Q: What does HSEsol give for YScCu2Ga2 [P-3m1, trigonal]?
A: The average volume per atom is 17.5 Å^3/atom.

Task: estimate the HSE06 result for LuCuSe2 [R-3m, rhombohedral] (remark: without LO-TO splitting).
Answer: maximum zone-center phonon frequency (no LO-TO splitting) 307 1/cm

Task: estimate the MS1 result for SrBaZnN2 [I4mm].
Answer: mh* (harmonic average over directions) 0.762 mₑ

Q: What does r2SCAN give for Zr3Ga [Pm-3m, cubic]?
A: The mean free path of electrons at 300 K is 4.357 nm.

Q: What does r²SCAN+D3(BJ)-ATM give for LuAlB2O6 [R-3, rhombohedral]?
A: The CBM effective mass is 1.35 mₑ.

Task: estimate the HSE06 result for pseudowollastonite-type strontium metasilicate (+1.6% (100) biaxial strain).
Answer: longest center-to-vertex distance in the O coordination polyhedron 1.672 Å and out-of-plane strain ε⊥ for the (100) orientation -1.186 %

Q: What does MACE-MPA-0 (machine-learned potential) give for Sr2Mo4Si3GeC2 [I4mm, tetragonal]?
A: The shear modulus (VRH average) is 66.30 GPa, the polycrystalline Young's modulus (Hill) is 170.7 GPa, the frequency of the highest optical mode at Γ in the computed cell is 573.9 1/cm, the formation energy referenced to the P4/mmm phases of SrMo2Si2C and SrMo2Ge2C is -3.514 meV/atom, the Poisson's ratio νH in the Hill approximation is 0.288 and the longitudinal sound speed in the polycrystalline material is 6.065 km/s.

Q: What does GAM give for D019 Ti3Sn [P63/mmc]?
A: The DOS near EF (about ±0.2 eV) is 1.107 states/eV per atom.